[DFT-HSE06] Pt3PdNi4 in P4mm, (110) surface, 7.6 Å film (remark: doubtful: the cells may be in different spin or electronic states, so their differences needn't come from the stated change): magnetic moment per atom = 0.7 μB/atom
[DFT-HSE06] manganese silver sulfide MnAg3S4 in I-42m, tetragonal, (100) slab, 11.2 Å thick: magnetic moment per atom = 0.2 μB/atom
[WC] Co2Pt, (001) film, about 11 Å thick: magnetic moment per atom = 1.4 μB/atom
[DFT-PBEsol] iron boride Fe4B3 in C2/c, monoclinic, (001) slab, 3.7 Å thick: magnetic moment per atom = 1.0 μB/atom
[DFT-PBEsol] intermetallic GdGa2(11-20) slab in P6/mmm, hexagonal, 8.4 Å thick: magnetic moment per atom = 2.4 μB/atom
[DFT-r2SCAN] CrRu3Al2 in Cmmm: magnetic moment per atom = 0.2 μB/atom
[DFT-r2SCAN] intermetallic TiVRuSn in F-43m, cubic: magnetic moment per atom = 0.7 μB/atom
[DFT-PBEsol] scandium uranium copper silicide ScU3Cu8Si8 in I4mm, tetragonal: magnetic moment per atom = 0.3 μB/atom
[DFT-r2SCAN] intermetallic IrCo2Ni, (11-20) film, ≈8 Å thick, Co → Rh substitution at the outermost Co sites (remark: doubtful: this method may have relaxed the cell to another structure than the given one): magnetic moment per atom = 1.2 μB/atom
[DFT-r2SCAN] Ag2MnCr2S6 in C2/m, (010) surface, 10.2 Å film: magnetic moment per atom = 0.8 μB/atom
[r2SCAN+rVV10] CoAs2O6(10-11) slab in P-31m, trigonal, 12.1 Å thick (remark: not the ground state): magnetic moment per atom = 0.3 μB/atom
[DFT (LDA)] B1 neptunium monotelluride: magnetic moment per atom = 2.2 μB/atom